Zr4Fe2Ga5 (P2/m) / r2SCAN + spin-orbit coupling / magnetic anisotropy constant 0.23 MJ/m³ / magnetic anisotropy energy 0.14 meV per magnetic atom / spin magnetisation 0.17 T
rhombohedral GaRh₄Mg₃ (R3̄m) / r2SCAN meta-GGA / plasma frequency 6.08 eV / rms Fermi velocity 7.24 ×10⁵ m/s / resistivity times mean free path 9.88 ×10⁻¹⁶ Ω m² / lowest plasma frequency 6.07 eV / highest plasma frequency 6.11 eV / resistivity times mean free path along best axis 9.68 ×10⁻¹⁶ Ω m²